Calculated properties

Sr2Pd3Al4Ge (space group P-4m2) by r²SCAN -> electrons per atom (filled shells, Pd 4d) 9.4, band centre from the Fermi level (filled shells, Pd 4d) -3.58 eV, electrons per atom (filled shells, Al 3p) 2.2, band centre from the Fermi level (filled shells, Al 3p) -2.84 eV, electrons per atom (filled shells, Ge 4s) 1.4, band centre from the Fermi level (filled shells, Ge 4s) -8.74 eV
GaNiCoV (space group I4̄m2) by r²SCAN -> absorption of a small sphere in water (400 to 700 nm) 7.9 μm²/μm³, absorption of a small sphere in water (700 to 1350 nm) 2.9 μm²/μm³
CoSi (space group C2/m) by r²SCAN -> mean Bader charge (Co) -0.54 e, mean Bader charge (Si) 0.54 e
C₂₂H₂₄CoN₄O₈ (space group P1̄) by r²SCAN+rVV10 -> mean spins with what they induce (Co) 3 μB
ZnTa₅ (space group P4/mmm) by r²SCAN -> unscreened plasma energy of free electrons 5.28 eV, least unscreened plasma energy over polarisations 3.37 eV, lowest plasmon 20.84 eV, plasmonic quality −ε1/ε2 at 633 nm 0.28, sunlight absorbed by an opaque piece 37 %, daylight through a 10 nm film 23 %
MoV₄ (space group R3̄m) by r²SCAN -> mean Bader charge (V) 0.29 e, mean Bader charge (Mo) -1.15 e
C₁₄H₂₂Cl₄N₄ (space group P1̄) by r²SCAN+rVV10 -> bulk modulus 16 GPa
Zn₃Li₁₀Ge₄O₁₆ (space group P1) by r²SCAN -> nearest neighbours (Ge–O) 1.74 Å, nearest neighbours (Li–O) 1.86 Å, nearest neighbours (Zn–O) 1.93 Å
Zn₂Rh₅Nb (space group I4/mmm) by r²SCAN -> elastic constant (C11) 362 GPa, elastic constant (C12) 144 GPa, elastic constant (C13) 188 GPa, elastic constant (C33) 284 GPa, elastic constant (C44) 149 GPa, elastic constant (C66) 132 GPa
Rb2GeF6 (space group P63mc) by r²SCAN -> bulk over shear modulus 2.05, longitudinal sound speed 3.21 km/s, transverse sound speed 1.75 km/s, mean sound speed 1.95 km/s, Debye temperature 229 K, minimum lattice thermal conductivity 0.58 W/(m K)
Al₃CuMn₂ (space group P4/mmm) by r²SCAN -> absorption of a small sphere in water (400 to 700 nm) 14 μm²/μm³, absorption of a small sphere in water (700 to 1350 nm) 4.7 μm²/μm³
MnCsH₃ (space group P6₃/mmc) by r²SCAN shifted to the HSE06 gap -> refractive index at 589 nm (across c) 1.94, refractive index at 589 nm (along c) 2.24